- cubic ruthenium aluminide (RuAl) (Pm-3m), Li diffusion by exchange with a vacancy, on Ru's site, paired with a vacancy of Ru: optB86b-vdW on r²SCAN geometries (remark: not checked against measurements) solute–vacancy binding enthalpy at 0 K (positive when the pair is bound) 0.23 eV
- orthorhombic titanium disilicide (TiSi2) (Fddd), In diffusion by exchange with a vacancy, on Si's site, paired with a vacancy of Si, axes a < b < c: r²SCAN (remark: not checked against measurements) solute–vacancy binding enthalpy at 0 K (positive when the pair is bound) 0.44 eV
- cubic zirconium mononitride (ZrN) (Fm-3m), Ru diffusion by exchange with a vacancy, on Zr's site, paired with a vacancy of Zr: optB86b-vdW on r²SCAN geometries (remark: not checked against measurements) solute–vacancy binding enthalpy at 0 K (positive when the pair is bound) 0.32 eV
- tetragonal copper dialuminide (CuAl2) (I4/mcm), W diffusion by exchange with a vacancy, on Al's site, paired with a vacancy of Al: PBEsol on r²SCAN geometries (remark: not checked against measurements) solute–vacancy binding enthalpy at 0 K (positive when the pair is bound) 0.26 eV
- hexagonal vanadium aluminum carbide (V2AlC) (P6_3/mmc), Ru diffusion by exchange with a vacancy, on Al's site, paired with a vacancy of Al: RPBE on r²SCAN geometries (remark: not checked against measurements) solute–vacancy binding enthalpy at 0 K (positive when the pair is bound) -0.06 eV
- tetragonal titanium trialuminide (TiAl3) (I4/mmm), Mg diffusion by exchange with a vacancy, on Al's site, paired with a vacancy of Al: r²SCAN (remark: not checked against measurements; the host rearranges differently round the pair and the lone vacancy) solute–vacancy binding enthalpy at 0 K (positive when the pair is bound) 0.42 eV
- Ti5Si3 (P63/mcm), Ag migration by the vacancy mechanism, on Ti's site, paired with a vacancy of Ti: PBEsol on r²SCAN geometries (remark: not checked against measurements) solute–vacancy binding enthalpy at 0 K (positive when the pair is bound) 0.24 eV
- cubic nickel monoaluminide (NiAl) (Pm-3m), Cu diffusion by exchange with a vacancy, on Ni's site, paired with a vacancy of Ni: RPBE on r²SCAN geometries (remark: not checked against measurements) solute–vacancy binding enthalpy at 0 K (positive when the pair is bound) 0.02 eV
- tetragonal molybdenum disilicide (MoSi2) (I4/mmm), Al diffusion by exchange with a vacancy, on Si's site, paired with a vacancy of Si: optB86b-vdW on r²SCAN geometries (remark: not checked against measurements; may not be converged with the cell's size) solute–vacancy binding enthalpy at 0 K (positive when the pair is bound) -0.15 eV
- tetragonal dimolybdenum nitride (Mo2N) (I4_1/amd), Al diffusion by exchange with a vacancy, on Mo's site, paired with a vacancy of Mo: RPBE on r²SCAN geometries (remark: not checked against measurements; the host's order may not be its lowest; the perfect host can distort, which makes this less sure; the ideal crystal is unstable in this method; may not be converged with the cell's size) solute–vacancy binding enthalpy at 0 K (positive when the pair is bound) 0.00 eV
- TaN (P-6m2), Co migration by the vacancy mechanism, on N's site, paired with a vacancy of N: RPBE on r²SCAN geometries (remark: not checked against measurements) solute–vacancy binding enthalpy at 0 K (positive when the pair is bound) 1.48 eV
- tetragonal tungsten disilicide (WSi2) (I4/mmm), Al diffusion by exchange with a vacancy, on Si's site, paired with a vacancy of Si: RPBE on r²SCAN geometries (remark: not checked against measurements; may not be converged with the cell's size) solute–vacancy binding enthalpy at 0 K (positive when the pair is bound) -0.17 eV
- hexagonal titanium silicocarbide (Ti3SiC2) (P6_3/mmc), Co diffusion by exchange with a vacancy, on Si's site, paired with a vacancy of Si: PBEsol on r²SCAN geometries (remark: not checked against measurements; the host rearranges differently round the pair and the lone vacancy) solute–vacancy binding enthalpy at 0 K (positive when the pair is bound) 0.18 eV
- tetragonal dititanium nitride (Ti2N) (P4_2/mnm), Pt diffusion by exchange with a vacancy, on Ti's site, paired with a vacancy of Ti: r²SCAN (remark: not checked against measurements) solute–vacancy binding enthalpy at 0 K (positive when the pair is bound) 0.63 eV